Simulation summary

HSE06 ΔSCF gives an added O atom (bonded to 2 Si at 1.61 to 1.65 Å with an angle of 137°; 0.8 Å into the Si from the Si/SiO2 interface at the channel's upper face) at interstitial O (charge 0; 0.8 Å into the Si from the Si/SiO2 interface at the channel's upper face) in a stack of HfO2/SiO2/Si(001) (remark: atoms' shifts narrowly missed their lab check; one small model of the interface; includes this model's interface dipole) an O 1s core-electron binding energy (CEBE) minus its mean inside the amorphous SiO2 on the channel's top face without the defect of -1.11 eV.
LAK on r2SCAN geometries gives an O atom (bonded to 3 Ga at 1.87 to 1.94 Å) in amorphous Ga-Zn-O with Ga:Zn = 2:1 (defect-free, quenched sample 7) (remark: such values missed their lab check; a learned potential made the glass) a NQCC C_Q for ¹⁷O of 5.52 MHz.
rev-vdW-DF2//r2SCAN+rVV10 predicts that the reaction O2 → O* + O* (dissociative adsorption) on bare Ta(110) (1.23 nm² cell) (remark: not checked against measurements) has a reaction energy with the separated reactants as the zero of energy, to the product of -10.13 eV.
r2SCAN+rVV10 predicts that the reaction Si-O + CH3OH → Si-OCH3 + H-O of one molecule with one Si-O bond in amorphous HfSiO4 network (at one 1.59 Å bond picked for a low product, with the attacked Si bonded to 4 O, and the leaving O to 1 Si and 1 Hf at an angle of 103° to the bond, in the product) (remark: a learned potential made the glass; other bonds change too) has a net atomic charge on the attacked Si (Bader) of 3.23 e, a Bader charge on the leaving O atom of -1.31 e, a QTAIM charge of the molecule's O atom of -1.40 e and a Bader charge q(H) of the transferred atom of 0.64 e.